DFT results

wurtzite GaN (space group P63mc), Fe on Ga's site next to interstitial N, charge +1, spin 5/2, about C1 symmetry, nucleus: N with 1 N at 1.25 Å, 1 Fe at 1.90 Å and 1 Ga at 1.91 Å, part of the defect, 1.9 Å from the atom with the most spin / PBEsol on HSE06 geometries (remark: a state with opposed spins is lower; not HSE06's ground state) / ¹⁴N Fermi contact hyperfine constant 4.56 MHz / ¹⁴N anisotropic hyperfine constant b (A∥ = a + 2b) 5.70 MHz / site spin magnetisation (Voronoi-cell integration) 0.478 electrons
Y2O3 (space group Ia-3), bixbyite-type structure, in tension along [100], other stresses relaxed / r2SCAN meta-GGA / length of the most stretched Y–O bond at 12.5% tensile strain 2.361 angstrom / length of the most stretched Y–O bond at 15% tensile strain 2.386 angstrom / length of the most stretched Y–O bond at 17.5% tensile strain 2.413 angstrom
α-cristobalite SiO2(101) with 4.9 single silanols per nm², after adding 2.5 HF per nm², one impact of a neutral 50 eV Ar atom, incident along the normal, aimed at a point 0.1 Å from the highest Si atom, on a line that passes 0.65 Å from F 0.4 Å above the top and 0.10 Å from Si 1.1 Å below the top, slab at 0 K / RPBE on r2SCAN geometries (remark: not checked against measurements; a longer run might end differently; an atom too slow to escape was removed all the same; one trajectory, not a mean) / reaction energy for initial slab + free projectile → relaxed slab + outgoing species at rest 4.84 eV
monoclinic hafnium oxide (space group P2_1/c, no. 14), defect pair of a missing oxygen atom and a nitrogen atom occupying an oxygen lattice site, on the O site with 4 Hf neighbours at a mean 2.20 Å and the O site with 3 Hf neighbours at a mean 2.08 Å, net spin 1 μB at charge +2 and 0 μB at charge +1, in a metastable form at charge +2 / HISS (remark: one charge is never the lowest (negative U)) / mass-weighted atomic displacement between the relaxed +2 and +1 charge states 3.75 amu^½ Å / largest single-atom relaxation between charge states +2 and +1 0.16 angstrom
AlN(10-10), with one NH2 on each top Al and one H on each top N, band of the wag of NH2 bonded to Al (mixed with the rock of NH2 bonded to Al; the higher in wavenumber of 2 such; one mode per cell) at the reacting site after the step N-H* + HfCl4 → N-HfCl3* + HCl, 0.9 nm² cell / GGA-PBEsol (remark: not checked against measurements; the product may have lower forms) / IR intensity per cell with the field normal to the surface 2.4 km/mol
silicon-I, defect pair of a substitutional selenium impurity and a substitutional germanium impurity, net spin 1 μB at charge +1 and 0 μB at charge 0 / HSE06 hybrid DFT (remark: such energies were too low in their lab check) / E_em for electron capture at q = +1 (vertical, if radiative) 0.20 eV / E_abs for electron photoemission to the conduction band from q = 0 (vertical) 0.24 eV / vertical transition energy for radiative hole capture, initial charge state 0 0.90 eV / vertical photoionization energy for hole emission from charge state +1 0.94 eV
TiN(111), with a full layer of O in the places of the next N, band of the symmetric Ti-O stretch of O bonded to three Ti (the higher in wavenumber of 2 such; one mode per cell), 0.9 nm² cell / GGA-PBEsol (remark: an idealized termination) / average bond length for the stretching mode 1.958 angstrom
HfCp(NMe2)3 adsorbed on θ-TaN(0001), with a full layer of NH in the places of the next N, coverage 1.12 per nm², intact / rev-vdW-DF2 (remark: not checked against measurements; an idealized termination) / E_ads (negative for stable adsorption) -0.81 eV
shorted capacitor of wurtzite Al0.67Sc0.33N (0001) on Mo(110) and under Ru(0001), 8 cation planes thick, ordered alloy with zigzag chains of the rarer cation, bcc Mo and hcp Ru strained to fit the film, abrupt single-domain model, at the bottom electrode / PBEsol on r2SCAN+rVV10 geometries (remark: the same calculation in r2SCAN+rVV10 missed its lab check; includes any change in the interface's bonding) / switching-induced shift of the electron injection barrier (P away from minus toward the electrode) -0.26 eV
amorphous oxide with a metal composition of In:Ga:Zn = 3:2:1, In atom (bonded to 6 O; 3.78 Å from the defect) at interstitial H (charge -1; as H on metal; nearest metals In at 1.8 Å, In at 2.2 Å, Ga at 3.0 Å, Zn at 3.6 Å and In at 3.7 Å) / r2SCAN meta-GGA (remark: such values missed their lab check, which had only other elements; a learned potential made the glass; usually not the lowest form at this charge; includes a lasting rearrangement of the glass) / nuclear quadrupole interaction constant C_Q(¹¹⁵In) -325 MHz / quadrupole asymmetry parameter η 0.32
Zn2SnO4 (P4122) with 6.25% of the Zn sites occupied by Ga (1.5×10²¹ cm⁻³), periodic array of neutral dopants, site beside 6 O, at the undoped r2SCAN lattice, site symmetry 2, no spin-orbit coupling / HSE06 on r2SCAN geometries (remark: this method missed its lab check; another form is close in energy, and other methods may prefer it) / increase in the optical gap ΔE_g,opt (undoped host, rigid bands, equal electron density) 1.384 eV / electron effective mass from the plasma frequency (undoped host, rigid bands, same n) 0.454 m0 / unscreened plasma energy of the undoped host in the rigid-band approximation at the same electron concentration 2.17 eV
Si–Br bond cleavage by F⁻ in Si(SiH3)3–Br (a cluster model of halogen-etched silicon) in aqueous solution, 1 further explicit water, etchant at 1 mol/L, associative path / ωB97M-V/SMD//B3LYP-D4 (remark: this method missed its lab check; with so few waters the separated reactants lie too high, so the etchant seems too reactive) / ΔG of the reactant complex vs. separated reactants (25 °C) 21.1 kJ mol⁻¹ / G_rel of the intermediate (adduct, 25 °C, separated reactants as reference) -79.3 kJ mol⁻¹ / relative Gibbs energy of the post-reaction complex (25 °C, separated reactants as zero) -84.3 kJ mol⁻¹
amorphous In-Ga-Zn oxide (In:Ga:Zn = 1:4:1), O atom (bonded to 2 In and 1 Ga; 3.48 Å from the defect) at an O vacancy (charge 0; the missing O was bonded to 2 Ga and 1 Zn; nearest metals Ga at 1.5 Å, Ga at 1.6 Å, Zn at 2.2 Å, Zn at 3.6 Å and Zn at 3.6 Å) / HSE06 on r2SCAN geometries (remark: such values missed their lab check; a learned potential made the glass) / ¹⁷O quadrupole coupling C_Q (eQV_zz/h) 5.73 MHz
In adatom on freestanding monolayer 1T-ZrSe2 / HSE06 hybrid DFT (remark: a carrier spreads over the cell; such sites, shapes and spins missed their lab check) / μ_spin, net, at charge 0 1 μ_B / d_NN(In–Se), q = 0 3.00 angstrom / h_In above the outer atomic plane (q = 0) 2.07 angstrom / Q_B(In) at q = 0 0.72 e
amorphous oxide with a metal composition of In:Ga:Zn = 1:1:4, Zn atom (bonded to 4 O; to 5 O without the defect; 2.42 Å from the defect) at an O vacancy holding two H (charge +2; as one H on metal and a hydroxyl; the missing O was bonded to 1 In, 1 Ga and 2 Zn; nearest metals Ga at 1.9 Å, Zn at 2.0 Å, In at 2.6 Å, Ga at 3.3 Å and Zn at 3.5 Å) / LAK on r2SCAN geometries (remark: such values missed their lab check; a learned potential made the glass; the structure isn't a minimum in HSE06) / C_Q (e²qQ/h) of ⁶⁷Zn -17.4 MHz
single Hf_Si defect 5.6 Å beneath the Si-terminated ZrSi2(021) surface, axes c < a < b, Hf relaxes off the site / BEEF-vdW on rescaled rev-vdW-DF2 geometries (remark: the same calculation in rev-vdW-DF2 missed its lab check on pure metals) / substitutional energy of Hf at the Si site (μ_Hf and μ_Si from the pure solids) 1.61 eV
ordered Hf0.5Zr0.5O2 (space group Pc, no. 7), defect pair of a tungsten atom occupying a hafnium lattice site and a gallium atom occupying a hafnium lattice site, polar orthorhombic phase, Hf and Zr in alternate (001) planes, charge -2, spin 3/2, about C1 symmetry, nucleus: W with 6 O at 2.05 to 2.20 Å, part of the defect and with the most spin / PBEsol on HSE06 geometries / site spin magnetisation (Voronoi-cell integration) 1.992 electrons
CH2OH on the (111) face of iridium precovered by N,N′-dimethylacetamidinate at 2.5 per nm², 1.61 nm² cell, Me-amd: N,N'-dimethylacetamidinate / r2SCAN+rVV10//rev-vdW-DF2 (remark: the same calculation in rev-vdW-DF2 missed its lab check on clean surfaces) / formation energy w.r.t. CH4(g) + H2O(g) + H2(g) 0.88 eV
lone Ni adatom at a square-microfaceted A step on Rh(111) / r2SCAN+rVV10 (remark: this method missed its lab check on metal adatoms; the slab's magnetism may be an artefact) / energy change on adsorbing a free atom at the step's foot (negative if bound) -4.796 eV
gaseous Se(NEt2)(OH), name: (diethylamido)(hydroxo)selenium / B2GP-PLYP-D3(BJ)//ωB97X-D3(BJ) (remark: not checked against measurements; the ion is at best metastable) / AIE 7.53 eV
HCOO adsorbed on I-precovered Mo(321) with 5.4 I atoms per nm², 1.11 nm² cell / optB88-vdW//rev-vdW-DF2 (remark: the same calculation in rev-vdW-DF2 missed its lab check on clean surfaces; the layer rearranges into a higher form than its reference, and a lower one may exist) / formation energy w.r.t. H2O(g) + CH4(g) + H2(g) 0.68 eV / coverage-induced change in adsorption energy from the clean surface (positive if weaker) 1.27 eV
rhombohedral perovskite lanthanum aluminate, defect pair of a missing aluminum atom and a magnesium atom occupying an aluminum lattice site, charge -2, atom: O with 1 O at 1.49 Å, 1 Al at 2.09 Å and 4 La at 2.59 to 2.82 Å, 1.8 Å from the defect / r2SCAN ΔSCF (remark: such values missed their lab check) / O 1s core-level shift relative to the perfect crystal 1.93 eV / initial-state contribution to the O 1s core-level shift relative to the perfect crystal 2.18 eV / ΔE_B(O 1s) due to final-state effects (vs. the pristine host) -0.25 eV
the reaction HfBr4* + SiH3* → HfBr3* + SiH3Br* on Si-terminated HfSi(210) (axes b < c < a) / optB88-vdW//rev-vdW-DF2 (remark: the same calculation in rev-vdW-DF2 missed its lab check; close to its periodic image, so may depend on the cell's size; a lower minimum lies just before the saddle) / energy barrier measured from the isolated adsorbed reactants 1.35 eV
the aqueous oxidation of the Si-Si bond of Si(OH)2-Si on an edge of a ten-atom cage cut from silicon and capped with H, as on a (100) face (a cluster model of silicon) by H2O2 with HF, 3 further explicit waters, etchant at 1 mol/L, its parts already together, multistep oxidation / PBE0-D3(BJ)/SMD//B3LYP-D4 (remark: this method missed its lab check; the change with temperature is unreliable) / log10 of the pseudo-first-order Eyring rate constant per bond in s⁻¹ at 80 °C and 1 mol/L preassociated etchant 0.5